gaseous PF2, name: phosphorus difluoride
functional: binary-encounter-Bethe (BEB) theory on G0W0 levels//ωB97X-D3(BJ)
remark: not checked against measurements
total electron-impact ionization cross section Q_ion(70 eV): 5.10 Å²
total electron-impact ionization cross section Q_ion(100 eV): 5.26 Å²
total electron-impact ionization cross section Q_ion(200 eV): 4.58 Å²
total electron-impact ionization cross section Q_ion(500 eV): 2.91 Å²
total electron-impact ionization cross section Q_ion(1000 eV): 1.82 Å²

gaseous Ga(NH2)(NHtBu)2, name: amidobis(tert-butylamido)gallium
functional: binary-encounter-Bethe (BEB) theory on Hartree-Fock orbitals with an ωB97M-V threshold
remark: not checked against measurements
total electron-impact ionization cross section Q_ion(70 eV): 30.4 Å²
total electron-impact ionization cross section Q_ion(100 eV): 29.9 Å²
total electron-impact ionization cross section Q_ion(200 eV): 24.2 Å²
total electron-impact ionization cross section Q_ion(500 eV): 14.5 Å²
total electron-impact ionization cross section Q_ion(1000 eV): 8.90 Å²

gaseous SiCpH3, name: (cyclopentadienyl)silane
functional: binary-encounter-Bethe (BEB) theory on G0W0 levels//ωB97X-D3(BJ)
remark: not checked against measurements
total electron-impact ionization cross section Q_ion(70 eV): 16.7 Å²
total electron-impact ionization cross section Q_ion(100 eV): 15.9 Å²
total electron-impact ionization cross section Q_ion(200 eV): 12.3 Å²
total electron-impact ionization cross section Q_ion(500 eV): 7.04 Å²
total electron-impact ionization cross section Q_ion(1000 eV): 4.23 Å²

gaseous SnCl3, name: tin trichloride
functional: binary-encounter-Bethe (BEB) theory on G0W0 levels//ωB97X-D3(BJ)
remark: not checked against measurements
total electron-impact ionization cross section Q_ion(70 eV): 14.0 Å²
total electron-impact ionization cross section Q_ion(100 eV): 13.2 Å²
total electron-impact ionization cross section Q_ion(200 eV): 9.93 Å²
total electron-impact ionization cross section Q_ion(500 eV): 5.59 Å²
total electron-impact ionization cross section Q_ion(1000 eV): 3.32 Å²

gaseous RhF(CO)2, name: dicarbonylfluororhodium
functional: binary-encounter-Bethe (BEB) theory on G0W0 levels//ωB97X-D3(BJ)
remark: not checked against measurements
total electron-impact ionization cross section Q_ion(70 eV): 12.4 Å²
total electron-impact ionization cross section Q_ion(100 eV): 12.7 Å²
total electron-impact ionization cross section Q_ion(200 eV): 11.0 Å²
total electron-impact ionization cross section Q_ion(500 eV): 6.96 Å²
total electron-impact ionization cross section Q_ion(1000 eV): 4.35 Å²

gaseous AlMe3(py), name: trimethyl(pyridine)aluminium
functional: binary-encounter-Bethe (BEB) theory on G0W0 levels//ωB97X-D3(BJ)
remark: not checked against measurements
total electron-impact ionization cross section Q_ion(70 eV): 26.8 Å²
total electron-impact ionization cross section Q_ion(100 eV): 25.7 Å²
total electron-impact ionization cross section Q_ion(200 eV): 20.0 Å²
total electron-impact ionization cross section Q_ion(500 eV): 11.6 Å²
total electron-impact ionization cross section Q_ion(1000 eV): 6.96 Å²

gaseous MnI(CO)5, name: pentacarbonyliodomanganese
functional: binary-encounter-Bethe (BEB) theory on G0W0 levels//ωB97X-D3(BJ)
remark: not checked against measurements
total electron-impact ionization cross section Q_ion(70 eV): 23.1 Å²
total electron-impact ionization cross section Q_ion(100 eV): 23.3 Å²
total electron-impact ionization cross section Q_ion(200 eV): 19.6 Å²
total electron-impact ionization cross section Q_ion(500 eV): 12.1 Å²
total electron-impact ionization cross section Q_ion(1000 eV): 7.53 Å²

gaseous GaCl2(NEt2), name: dichloro(diethylamido)gallium
functional: binary-encounter-Bethe (BEB) theory on G0W0 levels//ωB97X-D3(BJ)
remark: not checked against measurements
total electron-impact ionization cross section Q_ion(70 eV): 23.1 Å²
total electron-impact ionization cross section Q_ion(100 eV): 22.4 Å²
total electron-impact ionization cross section Q_ion(200 eV): 17.9 Å²
total electron-impact ionization cross section Q_ion(500 eV): 10.7 Å²
total electron-impact ionization cross section Q_ion(1000 eV): 6.60 Å²